Calculated properties

two-atom system of uncharged I and Au in free space, lowest electronic state found; scalar-relativistic r²SCAN; energy of the HOMO with the atoms 1.5 Å apart -6.11 eV; energy of the HOMO with the atoms 1.6 Å apart -6.04 eV; energy of the HOMO with the atoms 1.8 Å apart -6.04 eV; energy of the HOMO with the atoms 2 Å apart -6.13 eV; energy of the HOMO with the atoms 2.2 Å apart -6.25 eV; energy of the HOMO with the atoms 2.4 Å apart -6.36 eV